Simulation summary

## Ti2Ir3Si4 (space group Cmce)
DFT-r2SCAN results
elongation of the Wulff shape: 1.01
ECS flatness: 1.08
fraction of the Wulff shape covered by the predominant {hkl} family: 29 %
mean specific surface energy of the Wulff polyhedron: 1.822 J/m²
nanoparticle formation energy (size 5 nm): -0.613 eV/atom
ECS sphericity: 0.95

## tetragonal Mg$_{2}$Cd$_{3}$Se$_{5}$ (space group I$\bar{4}$m2, no. 119)
r²SCAN+rVV10 results
elongation of the Wulff shape: 1
ECS flatness: 1.04
fraction of the Wulff shape covered by the predominant {hkl} family: 62 %
mean specific surface energy of the Wulff polyhedron: 0.54 J/m²
nanoparticle formation energy (size 5 nm): -0.894 eV/atom
ECS sphericity: 0.91

## tetragonal TiMnSb (space group P4/nmm, no. 129)
DFT-r2SCAN results
elongation of the Wulff shape: 1
ECS flatness: 1.58
fraction of the Wulff shape covered by the predominant {hkl} family: 45 %
mean specific surface energy of the Wulff polyhedron: 0.96 J/m²
nanoparticle formation energy (size 5 nm): -0.253 eV/atom

## hexagonal Y$_{6}$MnTe$_{2}$ (space group P$\bar{6}$2m, no. 189)
DFT-r2SCAN results
elongation of the Wulff shape: 1.46
ECS flatness: 1
fraction of the Wulff shape covered by the predominant {hkl} family: 60 %
mean specific surface energy of the Wulff polyhedron: 0.79 J/m²
nanoparticle formation energy (size 5 nm): -0.532 eV/atom
ECS sphericity: 0.92

## Sr3CdO (space group P4/mmm)
DFT-r2SCAN results
elongation of the Wulff shape: 1
ECS flatness: 1
fraction of the Wulff shape covered by the predominant {hkl} family: 39 %
mean specific surface energy of the Wulff polyhedron: 0.52 J/m²
nanoparticle formation energy (size 5 nm): -1.180 eV/atom
ECS sphericity: 0.93

## tetragonal MgGa$_{2}$SiN$_{4}$ (space group I$\bar{4}$2m, no. 121)
r²SCAN+rVV10 results
elongation of the Wulff shape: 1
ECS flatness: 1.008
fraction of the Wulff shape covered by the predominant {hkl} family: 61 %
mean specific surface energy of the Wulff polyhedron: 2.40 J/m²
nanoparticle formation energy (size 5 nm): -0.824 eV/atom
ECS sphericity: 0.91

## orthorhombic Ca$_{3}$Tl$_{5}$ (space group Cmcm, no. 63)
r²SCAN+rVV10 results
elongation of the Wulff shape: 1.03
ECS flatness: 1.023
mean specific surface energy of the Wulff polyhedron: 0.71 J/m²
nanoparticle formation energy (size 5 nm): -0.264 eV/atom
ECS sphericity: 0.94

## orthorhombic Sr$_{2}$Cu$_{2}$In (space group Immm, no. 71)
r²SCAN+rVV10 results
elongation of the Wulff shape: 1.09
ECS flatness: 1.008
fraction of the Wulff shape covered by the predominant {hkl} family: 35 %
mean specific surface energy of the Wulff polyhedron: 0.81 J/m²
nanoparticle formation energy (size 5 nm): -0.049 eV/atom
ECS sphericity: 0.95

## monoclinic YIrO$_{5}$ (space group C2/c, no. 15)
DFT-r2SCAN results
elongation of the Wulff shape: 1.45
ECS flatness: 1.225
fraction of the Wulff shape covered by the predominant {hkl} family: 48 %
mean specific surface energy of the Wulff polyhedron: 0.63 J/m²
nanoparticle formation energy (size 5 nm): -1.605 eV/atom
ECS sphericity: 0.83

## Ti6N5 (space group C2/m)
r²SCAN+rVV10 results
elongation of the Wulff shape: 1.03
ECS flatness: 1
fraction of the Wulff shape covered by the predominant {hkl} family: 67 %
mean specific surface energy of the Wulff polyhedron: 1.936 J/m²
nanoparticle formation energy (size 5 nm): -1.742 eV/atom
ECS sphericity: 0.81

## Sc2Mg2Hf (space group I4/mmm)
DFT-r2SCAN results
elongation of the Wulff shape: 1
ECS flatness: 1.407
fraction of the Wulff shape covered by the predominant {hkl} family: 34 %
mean specific surface energy of the Wulff polyhedron: 1.12 J/m²
nanoparticle formation energy (size 5 nm): 0.182 eV/atom
ECS sphericity: 0.90

## tetragonal Hf$_{2}$Si (space group I4/mcm, no. 140)
DFT-r2SCAN results
elongation of the Wulff shape: 1
ECS flatness: 1.04
mean specific surface energy of the Wulff polyhedron: 2.303 J/m²
nanoparticle formation energy (size 5 nm): -0.455 eV/atom
ECS sphericity: 0.96

## Li2Rh2C (space group P4/mmm)
DFT-r2SCAN results
elongation of the Wulff shape: 1
ECS flatness: 1.77
mean specific surface energy of the Wulff polyhedron: 1.40 J/m²
nanoparticle formation energy (size 5 nm): -0.035 eV/atom
ECS sphericity: 0.90

## orthorhombic LuCo$_{3}$NiB (space group Cmmm, no. 65)
r²SCAN+rVV10 results
elongation of the Wulff shape: 1.02
ECS flatness: 1.011
fraction of the Wulff shape covered by the predominant {hkl} family: 21 %
mean specific surface energy of the Wulff polyhedron: 2.60 J/m²
nanoparticle formation energy (size 5 nm): -0.074 eV/atom
ECS sphericity: 0.97

## Zn3Ga (space group Pm-3m)
DFT-r2SCAN results
elongation of the Wulff shape: 1
ECS flatness: 1
mean specific surface energy of the Wulff polyhedron: 0.587 J/m²
nanoparticle formation energy (size 5 nm): 0.134 eV/atom
ECS sphericity: 0.96

## trigonal Hf$_{3}$N$_{2}$ (space group P$\bar{3}$m1, no. 164)
DFT-r2SCAN results
elongation of the Wulff shape: 1.1
ECS flatness: 1
fraction of the Wulff shape covered by the predominant {hkl} family: 64.7 %
mean specific surface energy of the Wulff polyhedron: 1.70 J/m²
nanoparticle formation energy (size 5 nm): -1.306 eV/atom
ECS sphericity: 0.86

## Rb2ZrBr6 (space group Fm-3m)
r²SCAN+rVV10 results
elongation of the Wulff shape: 1
ECS flatness: 1
mean specific surface energy of the Wulff polyhedron: 0.15 J/m²
nanoparticle formation energy (size 5 nm): -1.819 eV/atom
area fraction of {001} facets in the Wulff shape: 0.0 %

## Ta$_{2}$GaC MAX phase
r²SCAN+rVV10 results
elongation of the Wulff shape: 1.2
ECS flatness: 1
fraction of the Wulff shape covered by the predominant {hkl} family: 47 %
mean specific surface energy of the Wulff polyhedron: 2.63 J/m²
nanoparticle formation energy (size 5 nm): -0.300 eV/atom
ECS sphericity: 0.94

## monoclinic SrFeSbO$_{5}$ (space group C2/c, no. 15)
DFT-r2SCAN results
elongation of the Wulff shape: 1.126
ECS flatness: 1.16
fraction of the Wulff shape covered by the predominant {hkl} family: 21 %
mean specific surface energy of the Wulff polyhedron: 1.24 J/m²
nanoparticle formation energy (size 5 nm): -1.980 eV/atom
ECS sphericity: 0.94

## hexagonal YCo$_{3}$Ni$_{2}$ (space group P6/mmm, no. 191)
DFT-r2SCAN results
elongation of the Wulff shape: 1.14
ECS flatness: 1
fraction of the Wulff shape covered by the predominant {hkl} family: 32 %
mean specific surface energy of the Wulff polyhedron: 2.06 J/m²
nanoparticle formation energy (size 5 nm): 0.070 eV/atom
ECS sphericity: 0.97

## double perovskite Ca$_{3}$ReO$_{6}$
DFT-r2SCAN results
elongation of the Wulff shape: 1.07
ECS flatness: 1.021
fraction of the Wulff shape covered by the predominant {hkl} family: 19 %
mean specific surface energy of the Wulff polyhedron: 1.10 J/m²
nanoparticle formation energy (size 5 nm): -2.643 eV/atom
ECS sphericity: 0.95

## monoclinic LiTa$_{3}$O$_{8}$ (space group C2/c, no. 15)
DFT-r2SCAN results
elongation of the Wulff shape: 1.22
ECS flatness: 1.1
fraction of the Wulff shape covered by the predominant {hkl} family: 36 %
mean specific surface energy of the Wulff polyhedron: 1.103 J/m²
nanoparticle formation energy (size 5 nm): -2.937 eV/atom
ECS sphericity: 0.92

## tetragonal Ni$_{6}$InTe$_{2}$ (space group I4mm, no. 107)
r²SCAN+rVV10 results
elongation of the Wulff shape: 1
ECS flatness: 2.43
fraction of the Wulff shape covered by the predominant {hkl} family: 51 %
mean specific surface energy of the Wulff polyhedron: 1.00 J/m²
nanoparticle formation energy (size 5 nm): 0.014 eV/atom

## double perovskite LiLa$_{2}$ReO$_{6}$
r²SCAN+rVV10 results
elongation of the Wulff shape: 1.019
ECS flatness: 1.05
fraction of the Wulff shape covered by the predominant {hkl} family: 22 %
mean specific surface energy of the Wulff polyhedron: 1.18 J/m²
nanoparticle formation energy (size 5 nm): -2.795 eV/atom
ECS sphericity: 0.94